DFT results

We ran GGA-PBEsol on the band of the Hf-O stretch of OH bonded to Hf (mixed with the motion of the slab's own bonds; the highest in wavenumber of 3 such; one mode per cell) at the reacting site before the step Hf-O-H* + TiCl4 → Hf-O-TiCl3* + HCl (earlier: HfCl4 binds at O-H and loses Cl as HCl, then H2O replaces the grafted group's Cl with OH, releasing HCl (three times)) on (101) surface of α-cristobalite SiO2 with 4.9 Q³ silanols/nm² (lateral cell size 1.6 nm²) (remark: not checked against measurements; less sure, as it couples to atoms that were held) and found that its IR band intensity per simulation cell (electric field along the surface normal) is 85 km/mol.